Computed values

La_Al in AlSb (μ_i = μ_i(pure element) for every species) was studied in HSE (remark: a hybrid suits this metal reservoir poorly; not checked against measurements), where its formation energy for E_F in the middle of the band gap equals 0.18 eV, its ground-state defect charge for E_F − E_V = E_g/2 equals 0.00 e and its ΔE_f(q = 0) with the Fermi energy at the VBM equals 0.18 eV.
Si_i in cubic Y2O3 (μ_i = μ_i(pure element) for every species) was studied in r2SCAN with HSE06 band edges (remark: a lower state may be missing; an unsure finite-size correction; not checked against measurements), where its formation energy for E_F in the middle of the band gap equals 0.64 eV and its ground-state defect charge for E_F − E_V = E_g/2 equals 4 e.
Within r2SCAN with HSE06 band edges, W_Ta in anosovite-type Ta3N5 (8f Wyckoff site, 6 N neighbours at a mean 2.09 Å, elemental reservoirs) (remark: not checked against measurements) is found to have a formation energy for E_F in the middle of the band gap of 1.80 eV and a ground-state defect charge for E_F − E_V = E_g/2 of 1 e.
Within r2SCAN with HSE06 band edges, Ti_Hf in HfO2 (space group Pca21, #29) (μ_i = μ_i(pure element) for every species) (remark: not checked against measurements) is found to have a formation energy for E_F in the middle of the band gap of 1.90 eV and a ground-state defect charge for E_F − E_V = E_g/2 of 0.00 e.